DFT results

CH$_4$ on clean amorphous Al$_2$O$_3$ (associative (non-dissociative) adsorption at 0.90 nm⁻²) was studied in RPBE-D3//r2SCAN+rVV10 (remark: not checked against measurements; one small patch, and a learned potential made the glass), where its adsorption energy (negative if bound) equals -0.22 eV.
Within rev-vdW-DF2, SiHI3 adsorbed on Co/Si-terminated CoSi2(110) (remark: this method missed its lab check; some starts fell apart, so it may be short-lived) is found to have an adsorption energy E$_{ads}$ (negative = bound) of -1.10 eV and an E$_{form}$ (ref. HI(g), SiH$_4$(g), H$_2$(g)) of -3.12 eV.
CH$_4$ on clean amorphous HfO$_2$ (associative (non-dissociative) adsorption at 0.84 nm⁻²) was studied in ωB97M-V//r2SCAN+rVV10 (remark: not checked against measurements; one small patch, and a learned potential made the glass), where its adsorption energy (negative if bound) equals -0.47 eV.
Within rev-vdW-DF2, Si2H6 adsorbed on Mo(321) precovered with 6.3 I per nm² (1.11 nm² cell) (remark: this method missed its lab check on clean surfaces; the layer rearranges into a higher form than its reference, and a lower one may exist; an adsorbate has partly split; an adsorbed state may be short-lived; it may split as it lands) is found to have an adsorption energy E$_{ads}$ (negative = bound) of -1.66 eV and a coverage-induced change in adsorption energy from the clean surface (positive if weaker) of 1.09 eV.